* Ga₂Zn₃MgP₂N₈ in P1, no. 1: r²SCAN+D3(BJ)-ATM volume 11 Å^3/atom
* Y3ZnAl2 in P-3m1, (10-10) surface, 4.4 Å film: DFT (PBEsol) surface energy per unit area 1.3 J/m^2